Computed values

- trigonal MgAl2H8 (P-3m1): vdW-DF-cx vacuum potential step across an isolated monolayer 0.00 eV
- trigonal Ca2SCl2 (P-3m1): r2SCAN+rVV10 vacuum potential step across an isolated monolayer 0.00 eV